Simulation summary

LuNiB4 (space group Pbam) (structure optimized with r2SCAN, axes chosen so that b > a > c) was studied in LAK + Boltzmann transport with a constant relaxation time (remark: the same calculation in r2SCAN missed its lab check on Hall coefficients for a constant mean free path; the mean Hall coefficient's sign depends on the scattering that is assumed; so anisotropic that a polycrystal's value can lie far from the mean), where its low-field Hall coefficient R0 for H ∥ a at T = 295 K equals 0.372 ×10⁻¹⁰ m³/C, its ordinary low-field Hall coefficient RH for B ∥ b at 295 K (negative for electrons) equals 0.010 ×10⁻¹⁰ m³/C, its ordinary Hall resistivity per unit field ρH/B at 295 K for weak B along c (negative for electron-like conduction) equals 3.86 ×10⁻¹⁰ m³/C and its ordinary ⟨RH⟩ (295 K, B → 0, orientation average) equals 1.41 ×10⁻¹⁰ m³/C. Within PBEsol + Boltzmann transport with a constant relaxation time, Rh2Sb (space group Pnma) (after r2SCAN structural relaxation, unit cell with b < a < c) (remark: the same calculation in r2SCAN missed its lab check on Hall coefficients for a constant mean free path) is found to have a low-field Hall coefficient R0 for H ∥ a at T = 295 K of -0.396 ×10⁻¹⁰ m³/C, an ordinary low-field Hall coefficient RH for B ∥ b at 295 K (negative for electrons) of 7.91 ×10⁻¹⁰ m³/C, an ordinary Hall resistivity per unit field ρH/B at 295 K for weak B along c (negative for electron-like conduction) of 4.42 ×10⁻¹⁰ m³/C and an ordinary ⟨RH⟩ (295 K, B → 0, orientation average) of 3.98 ×10⁻¹⁰ m³/C. Within r2SCAN + Boltzmann transport with a constant relaxation time, LuNiGa2 (space group Cmcm) (r2SCAN structure, axes a < c < b) (remark: this method missed its lab check on Hall coefficients for a constant mean free path) is found to have a low-field Hall coefficient R0 for H ∥ a at T = 295 K of 1.39 ×10⁻¹⁰ m³/C, an ordinary low-field Hall coefficient RH for B ∥ b at 295 K (negative for electrons) of 5.08 ×10⁻¹⁰ m³/C, an ordinary Hall resistivity per unit field ρH/B at 295 K for weak B along c (negative for electron-like conduction) of 3.73 ×10⁻¹⁰ m³/C and an ordinary ⟨RH⟩ (295 K, B → 0, orientation average) of 3.40 ×10⁻¹⁰ m³/C. Within PBEsol + Boltzmann transport with a constant mean free path, L21 Ni2ZrIn (r²SCAN geometry) (remark: the same calculation in r2SCAN missed its lab check; the mean Hall coefficient's sign depends on the scattering that is assumed) is found to have an ordinary low-field Hall coefficient RH at 295 K (negative for electrons) of 0.049 ×10⁻¹⁰ m³/C. CaPd2Al3 (space group P6/mmm) (r²SCAN geometry) was studied in r2SCAN + Boltzmann transport with a constant relaxation time (remark: this method missed its lab check on Hall coefficients for a constant mean free path; a component's sign depends on the scattering that is assumed), where its low-field Hall coefficient R0 for H ∥ a at T = 295 K equals -0.335 ×10⁻¹⁰ m³/C, its ordinary Hall resistivity per unit field ρH/B at 295 K for weak B along c (negative for electron-like conduction) equals -1.21 ×10⁻¹⁰ m³/C and its ordinary ⟨RH⟩ (295 K, B → 0, orientation average) equals -0.627 ×10⁻¹⁰ m³/C. Within LAK + Boltzmann transport with a constant relaxation time, skutterudite LaOs4As12 (r²SCAN geometry) (remark: the same calculation in r2SCAN missed its lab check on Hall coefficients for a constant mean free path) is found to have an ordinary low-field Hall coefficient RH at 295 K (negative for electrons) of 16.1 ×10⁻¹⁰ m³/C. titanium monoboride (space group Pnma) (structure optimized with r2SCAN, axes chosen so that a > c > b) was studied in r2SCAN + Boltzmann transport with a constant mean free path (remark: this method missed its lab check; so anisotropic that a polycrystal's value can lie far from the mean), where its low-field Hall coefficient R0 for H ∥ a at T = 295 K equals 0.245 ×10⁻¹⁰ m³/C, its ordinary low-field Hall coefficient RH for B ∥ b at 295 K (negative for electrons) equals 1.92 ×10⁻¹⁰ m³/C, its ordinary Hall resistivity per unit field ρH/B at 295 K for weak B along c (negative for electron-like conduction) equals 0.418 ×10⁻¹⁰ m³/C and its ordinary ⟨RH⟩ (295 K, B → 0, orientation average) equals 0.859 ×10⁻¹⁰ m³/C. Zr2Au (space group I4/mmm) (r²SCAN geometry) was studied in HSE06 + Boltzmann transport with a constant relaxation time (remark: the same calculation in r2SCAN missed its lab check on Hall coefficients for a constant mean free path; the lattice has imaginary phonons at 295 K in one or more functionals), where its low-field Hall coefficient R0 for H ∥ a at T = 295 K equals 8.67 ×10⁻¹⁰ m³/C, its ordinary Hall resistivity per unit field ρH/B at 295 K for weak B along c (negative for electron-like conduction) equals 1.02 ×10⁻¹⁰ m³/C and its ordinary ⟨RH⟩ (295 K, B → 0, orientation average) equals 6.12 ×10⁻¹⁰ m³/C. Pt2In3 (space group P-3m1) (r2SCAN structure) was studied in r2SCAN + Boltzmann transport with a constant mean free path (remark: this method missed its lab check), where its low-field Hall coefficient R0 for H ∥ a at T = 295 K equals 4.58 ×10⁻¹⁰ m³/C, its ordinary Hall resistivity per unit field ρH/B at 295 K for weak B along c (negative for electron-like conduction) equals 4.92 ×10⁻¹⁰ m³/C and its ordinary ⟨RH⟩ (295 K, B → 0, orientation average) equals 4.69 ×10⁻¹⁰ m³/C. Within r2SCAN + spin-orbit coupling + Boltzmann transport with a constant relaxation time, Ba3Pb5 (space group Cmcm) (r2SCAN structure, axes b < a < c) (remark: the same calculation in r2SCAN missed its lab check on Hall coefficients for a constant mean free path) is found to have a low-field Hall coefficient R0 for H ∥ a at T = 295 K of 20.8 ×10⁻¹⁰ m³/C, an ordinary low-field Hall coefficient RH for B ∥ b at 295 K (negative for electrons) of 35.1 ×10⁻¹⁰ m³/C, an ordinary Hall resistivity per unit field ρH/B at 295 K for weak B along c (negative for electron-like conduction) of 11.7 ×10⁻¹⁰ m³/C and an ordinary ⟨RH⟩ (295 K, B → 0, orientation average) of 22.5 ×10⁻¹⁰ m³/C. L12 NbRu3 (r²SCAN geometry) was studied in r2SCAN + spin-orbit coupling + Boltzmann transport with a constant mean free path (remark: the same calculation in r2SCAN missed its lab check), where its ordinary low-field Hall coefficient RH at 295 K (negative for electrons) equals 0.791 ×10⁻¹⁰ m³/C. Cu2As (space group P4/nmm) (r²SCAN geometry) was studied in r2SCAN + spin-orbit coupling + Boltzmann transport with a constant mean free path (remark: the same calculation in r2SCAN missed its lab check), where its low-field Hall coefficient R0 for H ∥ a at T = 295 K equals 0.393 ×10⁻¹⁰ m³/C, its ordinary Hall resistivity per unit field ρH/B at 295 K for weak B along c (negative for electron-like conduction) equals 1.72 ×10⁻¹⁰ m³/C and its ordinary ⟨RH⟩ (295 K, B → 0, orientation average) equals 0.835 ×10⁻¹⁰ m³/C. NbRh (space group Pmma) (structure optimized with r2SCAN, axes chosen so that a > c > b) was studied in r2SCAN + Boltzmann transport with a constant relaxation time (remark: this method missed its lab check on Hall coefficients for a constant mean free path), where its low-field Hall coefficient R0 for H ∥ a at T = 295 K equals 0.941 ×10⁻¹⁰ m³/C, its ordinary low-field Hall coefficient RH for B ∥ b at 295 K (negative for electrons) equals 2.02 ×10⁻¹⁰ m³/C, its ordinary Hall resistivity per unit field ρH/B at 295 K for weak B along c (negative for electron-like conduction) equals 1.43 ×10⁻¹⁰ m³/C and its ordinary ⟨RH⟩ (295 K, B → 0, orientation average) equals 1.46 ×10⁻¹⁰ m³/C. Within LAK + Boltzmann transport with a constant relaxation time, CaPtIn (space group Pnma) (after r2SCAN structural relaxation, unit cell with b < a < c) (remark: the same calculation in r2SCAN missed its lab check on Hall coefficients for a constant mean free path; so anisotropic that a polycrystal's value can lie far from the mean) is found to have a low-field Hall coefficient R0 for H ∥ a at T = 295 K of 5.05 ×10⁻¹⁰ m³/C, an ordinary low-field Hall coefficient RH for B ∥ b at 295 K (negative for electrons) of 0.364 ×10⁻¹⁰ m³/C, an ordinary Hall resistivity per unit field ρH/B at 295 K for weak B along c (negative for electron-like conduction) of 2.25 ×10⁻¹⁰ m³/C and an ordinary ⟨RH⟩ (295 K, B → 0, orientation average) of 2.55 ×10⁻¹⁰ m³/C. LiLuSn (space group P63mc) (r²SCAN geometry) was studied in HSE06 + Boltzmann transport with a constant mean free path (remark: the same calculation in r2SCAN missed its lab check; this method found a gap on its coarse mesh, which may be false; a component's sign depends on the scattering that is assumed), where its low-field Hall coefficient R0 for H ∥ a at T = 295 K equals -4.04 ×10⁻¹⁰ m³/C, its ordinary Hall resistivity per unit field ρH/B at 295 K for weak B along c (negative for electron-like conduction) equals 2.09 ×10⁻¹⁰ m³/C and its ordinary ⟨RH⟩ (295 K, B → 0, orientation average) equals -2.00 ×10⁻¹⁰ m³/C. Within r2SCAN + spin-orbit coupling + Boltzmann transport with a constant relaxation time, SrMg (space group Pm-3m) (r²SCAN geometry) (remark: the same calculation in r2SCAN missed its lab check on Hall coefficients for a constant mean free path) is found to have an ordinary low-field Hall coefficient RH at 295 K (negative for electrons) of 1.28 ×10⁻¹⁰ m³/C. ScAg4 (space group I4/m) (r2SCAN structure) was studied in PBEsol + Boltzmann transport with a constant mean free path (remark: the same calculation in r2SCAN missed its lab check; a component's sign depends on the scattering that is assumed), where its low-field Hall coefficient R0 for H ∥ a at T = 295 K equals 3.29 ×10⁻¹⁰ m³/C, its ordinary Hall resistivity per unit field ρH/B at 295 K for weak B along c (negative for electron-like conduction) equals 1.34 ×10⁻¹⁰ m³/C and its ordinary ⟨RH⟩ (295 K, B → 0, orientation average) equals 2.64 ×10⁻¹⁰ m³/C. Ta3Be2 (space group P4/mbm) (r²SCAN geometry) was studied in LAK + Boltzmann transport with a constant mean free path (remark: the same calculation in r2SCAN missed its lab check), where its low-field Hall coefficient R0 for H ∥ a at T = 295 K equals 0.806 ×10⁻¹⁰ m³/C, its ordinary Hall resistivity per unit field ρH/B at 295 K for weak B along c (negative for electron-like conduction) equals 2.45 ×10⁻¹⁰ m³/C and its ordinary ⟨RH⟩ (295 K, B → 0, orientation average) equals 1.35 ×10⁻¹⁰ m³/C. V2Al5Ge5 (space group Cmcm) (geometry optimized at the r²SCAN level, axis convention a < c < b) was studied in PBEsol + Boltzmann transport with a constant relaxation time (remark: the same calculation in r2SCAN missed its lab check on Hall coefficients for a constant mean free path; the mean Hall coefficient's sign depends on the scattering that is assumed), where its low-field Hall coefficient R0 for H ∥ a at T = 295 K equals 1.29 ×10⁻¹⁰ m³/C, its ordinary low-field Hall coefficient RH for B ∥ b at 295 K (negative for electrons) equals 0.719 ×10⁻¹⁰ m³/C, its ordinary Hall resistivity per unit field ρH/B at 295 K for weak B along c (negative for electron-like conduction) equals 9.91 ×10⁻¹⁰ m³/C and its ordinary ⟨RH⟩ (295 K, B → 0, orientation average) equals 3.97 ×10⁻¹⁰ m³/C. Within r2SCAN + Boltzmann transport with electron-phonon scattering, MgIn (space group P4/mmm) (remark: this method missed its lab check on Hall coefficients for a constant mean free path; the functionals disagree on the Hall coefficient's sign) is found to have a low-field Hall coefficient R0 for H ∥ a at T = 295 K of -0.149 ×10⁻¹⁰ m³/C, an ordinary Hall resistivity per unit field ρH/B at 295 K for weak B along c (negative for electron-like conduction) of -0.190 ×10⁻¹⁰ m³/C, an ordinary ⟨RH⟩ (295 K, B → 0, orientation average) of -0.163 ×10⁻¹⁰ m³/C and a μ_Hall (295 K, e-ph scattering only, from direction-averaged quantities) of 3.1 cm2/V·s. La2H5 (space group I41/amd) (r²SCAN geometry) was studied in r2SCAN + Boltzmann transport with a constant mean free path (remark: this method missed its lab check; the mean Hall coefficient's sign depends on the scattering that is assumed; the bands' parts of the mean Hall coefficient nearly cancel, so unequal scattering could change even its sign), where its low-field Hall coefficient R0 for H ∥ a at T = 295 K equals -5.80 ×10⁻¹⁰ m³/C, its ordinary Hall resistivity per unit field ρH/B at 295 K for weak B along c (negative for electron-like conduction) equals 8.66 ×10⁻¹⁰ m³/C and its ordinary ⟨RH⟩ (295 K, B → 0, orientation average) equals -0.978 ×10⁻¹⁰ m³/C. Within HSE06 + Boltzmann transport with a constant relaxation time, C16 Zr2Ni (space group I4/mcm) (r2SCAN structure) (remark: the same calculation in r2SCAN missed its lab check on Hall coefficients for a constant mean free path; the mean Hall coefficient's sign depends on the scattering that is assumed) is found to have a low-field Hall coefficient R0 for H ∥ a at T = 295 K of 0.870 ×10⁻¹⁰ m³/C, an ordinary Hall resistivity per unit field ρH/B at 295 K for weak B along c (negative for electron-like conduction) of -3.37 ×10⁻¹⁰ m³/C and an ordinary ⟨RH⟩ (295 K, B → 0, orientation average) of -0.543 ×10⁻¹⁰ m³/C. rock-salt TaC (space group Fm-3m) was studied in PBEsol + Boltzmann transport with electron-phonon scattering (remark: the same calculation in r2SCAN missed its lab check on Hall coefficients for a constant mean free path; the phonons aren't converged), where its ordinary low-field Hall coefficient RH at 295 K (negative for electrons) equals -0.984 ×10⁻¹⁰ m³/C and its μ_Hall (T = 295 K, e-ph scattering only) equals 6.4 cm2/V·s. Within r2SCAN + spin-orbit coupling + Boltzmann transport with a constant relaxation time, ZrPdSb (space group Pnma) (after r2SCAN structural relaxation, unit cell with b < a < c) (remark: the same calculation in r2SCAN missed its lab check on Hall coefficients for a constant mean free path) is found to have a low-field Hall coefficient R0 for H ∥ a at T = 295 K of 10.8 ×10⁻¹⁰ m³/C, an ordinary low-field Hall coefficient RH for B ∥ b at 295 K (negative for electrons) of 3.08 ×10⁻¹⁰ m³/C, an ordinary Hall resistivity per unit field ρH/B at 295 K for weak B along c (negative for electron-like conduction) of 6.60 ×10⁻¹⁰ m³/C and an ordinary ⟨RH⟩ (295 K, B → 0, orientation average) of 6.84 ×10⁻¹⁰ m³/C. LiIn (space group Fd-3m) (r2SCAN structure) was studied in HSE06 + Boltzmann transport with a constant relaxation time (remark: the same calculation in r2SCAN missed its lab check on Hall coefficients for a constant mean free path; the lattice has imaginary phonons at 295 K in one or more functionals; the mean Hall coefficient's sign depends on the scattering that is assumed), where its ordinary low-field Hall coefficient RH at 295 K (negative for electrons) equals 41.7 ×10⁻¹⁰ m³/C. IrBi2 (space group P21/c) (after r2SCAN structural relaxation, unit cell with b < a < c) was studied in LAK + Boltzmann transport with a constant mean free path (remark: the same calculation in r2SCAN missed its lab check; without dispersion, so weakly bound layers or chains may lie too far apart; its Fermi surface is small, so slight doping could change this greatly; so anisotropic that a polycrystal's value can lie far from the mean), where its ordinary ⟨RH⟩ (295 K, B → 0, orientation average) equals 44.6 ×10⁻¹⁰ m³/C. Pd8In2Se (space group P4/mmm) (r²SCAN geometry) was studied in r2SCAN + Boltzmann transport with a constant mean free path (remark: this method missed its lab check), where its low-field Hall coefficient R0 for H ∥ a at T = 295 K equals 4.90 ×10⁻¹⁰ m³/C, its ordinary Hall resistivity per unit field ρH/B at 295 K for weak B along c (negative for electron-like conduction) equals 5.85 ×10⁻¹⁰ m³/C and its ordinary ⟨RH⟩ (295 K, B → 0, orientation average) equals 5.22 ×10⁻¹⁰ m³/C. NiAsSe (space group P213) (r²SCAN geometry) was studied in HSE06 + Boltzmann transport with a constant mean free path (remark: the same calculation in r2SCAN missed its lab check; the mean Hall coefficient's sign depends on the scattering that is assumed), where its ordinary low-field Hall coefficient RH at 295 K (negative for electrons) equals 1.18 ×10⁻¹⁰ m³/C. orthorhombic Ni3Sb (geometry optimized at the r²SCAN level, axis convention a < c < b) was studied in HSE06 + Boltzmann transport with a constant mean free path (remark: the same calculation in r2SCAN missed its lab check), where its low-field Hall coefficient R0 for H ∥ a at T = 295 K equals 0.968 ×10⁻¹⁰ m³/C, its ordinary low-field Hall coefficient RH for B ∥ b at 295 K (negative for electrons) equals -0.426 ×10⁻¹⁰ m³/C, its ordinary Hall resistivity per unit field ρH/B at 295 K for weak B along c (negative for electron-like conduction) equals 0.031 ×10⁻¹⁰ m³/C and its ordinary ⟨RH⟩ (295 K, B → 0, orientation average) equals 0.191 ×10⁻¹⁰ m³/C. Within LAK + Boltzmann transport with a constant relaxation time, aluminum (r²SCAN geometry) (remark: the same calculation in r2SCAN missed its lab check on Hall coefficients for a constant mean free path) is found to have an ordinary low-field Hall coefficient RH at 295 K (negative for electrons) of 0.051 ×10⁻¹⁰ m³/C. Within LAK + Boltzmann transport with a constant relaxation time, La3Ga4Cl (space group I4/mcm) (r²SCAN geometry) (remark: the same calculation in r2SCAN missed its lab check on Hall coefficients for a constant mean free path; the mean Hall coefficient's sign depends on the scattering that is assumed) is found to have a low-field Hall coefficient R0 for H ∥ a at T = 295 K of -1.42 ×10⁻¹⁰ m³/C, an ordinary Hall resistivity per unit field ρH/B at 295 K for weak B along c (negative for electron-like conduction) of 18.7 ×10⁻¹⁰ m³/C and an ordinary ⟨RH⟩ (295 K, B → 0, orientation average) of 5.29 ×10⁻¹⁰ m³/C. ZrCu4Ag (space group F-43m) (r2SCAN structure) was studied in HSE06 + Boltzmann transport with a constant mean free path (remark: the same calculation in r2SCAN missed its lab check; the mean Hall coefficient's sign depends on the scattering that is assumed), where its ordinary low-field Hall coefficient RH at 295 K (negative for electrons) equals -1.80 ×10⁻¹⁰ m³/C.